First-principles data

formula, case, method, remark, reaction enthalpy at 298 K [kJ/mol]
gas-phase ligand exchange Ru(EtCp)(dmpd) + AlCl3 → Ru(dmpd)Cl + Al(EtCp)Cl2, "dmpd: 2,4-dimethylpentadienyl", PBE0-D3(BJ)//ωB97X-D3(BJ), not checked against measurements, 184.8